compound & space group & method & remark & formation energy [eV/atom] \\
\hline
CdZn3S2Te2 & R3m & PBEsol & - & -0.5 \\
Cu$_2$CdSiS$_4$ & Aem2 & PBEsol & - & -0.4 \\
RhCu$_4$Ag$_4$ & I4/mmm & r2SCAN+rVV10 & doubtful: it includes the strain energy of another functional's geometry & 0.2 \\
ZrNbW & Imma & r²SCAN & - & 0.0 \\
LuAgCuAl & F$\bar{4}$3m & HSE06 & - & -0.3 \\
Pb$_4$CGe$_3$ & P3m1 & PBEsol & - & 0.6 \\
Si$_2$Te & Cmcm & r2SCAN+rVV10 & - & 0.0 \\
LaLu$_5$IrSe$_2$ & Amm2 & r2SCAN+SOC & - & -0.9 \\